{"formula": "MnBi (manganese bismuth)", "sg": "P6₃/mmc, hexagonal", "case": "(11-20) surface, 6.5 Å film", "xc": "DFT-LDA", "net magnetic moment μ [Bohr magnetons per atom]": 1.85}
{"formula": "SnFe₃", "case": "film with its surfaces parallel to the (0001) planes, about 8 Å thick", "xc": "DFT (PBEsol)", "net magnetic moment μ [Bohr magnetons per atom]": 1.68}
{"formula": "ZnMn (110)", "sg": "Pm-3m, cubic", "case": "8.3 Å film", "xc": "DFT-LDA", "net magnetic moment μ [Bohr magnetons per atom]": 1.49}
{"formula": "MoVTa₂O₆", "sg": "R3, rhombohedral", "xc": "r2SCAN meta-GGA", "net magnetic moment μ [Bohr magnetons per atom]": 0.30}
{"formula": "L12 Ni3Fe", "sg": "Pm-3m", "case": "(111) surface, 6.1 Å film", "xc": "WC", "net magnetic moment μ [Bohr magnetons per atom]": 1.27}
{"formula": "NiAs-type chromium antimonide (10-10)", "sg": "P6₃/mmc, hexagonal", "case": "10.4 Å film", "xc": "DFT (PBE)", "net magnetic moment μ [Bohr magnetons per atom]": 1.48}
{"formula": "VTi₃O₈", "sg": "Cm, monoclinic", "xc": "HSE03", "net magnetic moment μ [Bohr magnetons per atom]": 0.08}
{"formula": "L10 NiFe", "sg": "P4/mmm", "case": "(110) surface, 7.0 Å film", "xc": "DFT (PBEsol)", "net magnetic moment μ [Bohr magnetons per atom]": 1.65}